| crystal | space group | system | method | remark | result | experiment |
|---|---|---|---|---|---|---|
| Ag2CdSnSe4 | I-42m | - | DFT-r2SCAN | - | lattice constant a 6.013 Å; lattice constant c 12.41 Å; density 5.646 g/cm³; mean distance to the nearest neighbour 2.599 Å | Ag2CdSnSe4 (orthorhombic, Cmc21): density = 5.821 g/cm³ (X-ray density) |
| TaVMoRu | No. 216 | - | DFT (LDA) | - | density of states within about 0.2 eV of the Fermi level 0.542 states/eV per atom | - |
| Si4Ge3Sn | P3m1 | - | DFT-r2SCAN | - | formation energy 0.08 eV per atom | - |
| Pt₂Cu | No. 139 | - | HISS | - | volume 14.1 Å³ per atom | - |
| Al₂B₃N₅ | No. 160 | -2.25% biaxial strain in the (0001) plane | DFT-r2SCAN | - | strain normal to the (0001) plane 0.533 % | - |
| Ba2Au4ZnGaIn2 | C222 | +1% biaxial strain in the (001) plane | DFT-PBEsol | - | lowest optical phonon at the zone centre (negative if imaginary) 23.01 cm⁻¹ | - |
| Pb₇SnS₈ | No. 225 | - | DFT (LDA) | - | lowest optical phonon at the zone centre (negative if imaginary) 19.33 cm⁻¹ | - |
| CaMg₂NP | No. 123 | - | DFT-PBEsol | doubtful: the gap is so narrow that the bands may be inverted | mean electron effective mass 0.05 electron masses | - |